Simulation summary

- Ge(100)-(2×1), with one H on each dimer atom, after replacing 3.1 H per nm² by Br, removal of one surface atom as GeBr2(g), 1.28 nm² cell: rev-vdW-DF2//r2SCAN+rVV10 (remark: not checked against measurements; an upper bound) removal energy (at the easiest site found, with any ligands taken from the surface) 3.26 eV
- initially bare Co(0001), after adsorbing 4.8 H per nm², removal of one surface atom as Co(g), 0.63 nm² cell: RPBE//r2SCAN+rVV10 (remark: not checked against measurements; an upper bound) removal energy (at the easiest site found, with any ligands taken from the surface) 5.61 eV
- restructured a-Si₃N₄ bearing F and NH, with 6.9 HF nm⁻² adsorbed, removal of one surface atom as NH3(g), 1.16 nm² surface cell: rev-vdW-DF2//r2SCAN+rVV10 (remark: not checked against measurements; a rebuilt layer, which a real surface needn't reach; an upper bound; one patch of a glass that a learned potential made) removal energy (at the easiest site found, with any ligands taken from the surface) 0.50 eV
- O-covered GaAs(110) at a coverage of 0.7 O atoms/nm², starting from the clean surface, removal of one surface atom as AsO(g), 1.35 nm² surface cell: r2SCAN+rVV10 (remark: not checked against measurements; a rebuilt layer, which a real surface needn't reach; an upper bound) removal energy (at the easiest site found, with any ligands taken from the surface) 4.68 eV
- GaN(0001) with 3.8 × 10¹⁴ HF/cm² adsorbed on an initial termination of 75% Ga–NH₂ and 25% Ga–NH₃, removal of one surface atom as NH3(g), 1.05 nm² surface cell: RPBE//r2SCAN+rVV10 (remark: not checked against measurements; an upper bound; the polar slab has an unscreened field) removal energy (at the easiest site found, with any ligands taken from the surface) 0.01 eV
- (0001) face of 4H-SiC with one H on each top Si atom, after adsorbing 6.1 HF units per nm², removal of one surface atom as SiF4(g), 0.98 nm² surface cell: RPBE//r2SCAN+rVV10 (remark: not checked against measurements; a rebuilt layer, which a real surface needn't reach; an upper bound; on the hexagonally stacked one of this polytype's two terraces) removal energy (at the easiest site found, with any ligands taken from the surface) 2.03 eV
- initially clean diamond(100)-(2×1) with symmetric dimers after adsorption of 4.0 Cl atoms per nm², removal of one surface atom as CCl(g), 1.01 nm² surface cell: r2SCAN+rVV10 (remark: not checked against measurements; an upper bound; its electronic state is in doubt; r2SCAN+rVV10's magnetism here may be an artefact) removal energy (at the easiest site found, with any ligands taken from the surface) 8.40 eV
- O-covered InP(110) at a coverage of 4.1 O atoms/nm², starting from the clean surface, removal of one surface atom as InO(g), 1.47 nm² surface cell: RPBE//r2SCAN+rVV10 (remark: not checked against measurements; a rebuilt layer, which a real surface needn't reach; an upper bound) removal energy (at the easiest site found, with any ligands taken from the surface) 4.66 eV